Computed values

fourfold vacancy beside Ti and Sc in HfO2 at Δμ(O) = −4.15 eV | VASP (PBEsol, Makov-Payne) (remark: Fermi level 2 eV below the conduction edge) | formation energy: 1.67 eV